Formula, Symmetry, System, Theory, Result
ordered Ta1.75Nb0.25N, No. 156, "neutral Ta monovacancy (site 5 of 7), simulation box of 48 atoms", HSE, density of states within about 0.4 eV of the Fermi level 0.348 states/eV per atom
Zn3Fe3NbZr5, No. 35, -, GGA-PBEsol, density of states within about 0.4 eV of the Fermi level 0.733 states/eV per atom; spin polarisation near the Fermi level 19.38 %; largest spin moment on one atom 1.030 μB
RhTlAgF6, No. 149, "neutral Tl self-interstitial, simulation box of 27 atoms", HSE, density of states within about 0.4 eV of the Fermi level 0.140 states/eV per atom; spin polarisation near the Fermi level -99.96 %; net spin moment of the cell 2 μB; largest spin moment on one atom 0.413 μB
Al2PdMn, No. 123, "neutral Mn-on-Pd antisite defect, simulation box of 32 atoms", WC, density of states within about 0.4 eV of the Fermi level 0.571 states/eV per atom; spin polarisation near the Fermi level -31.35 %; net spin moment of the cell 19.96 μB; largest spin moment on one atom 2.689 μB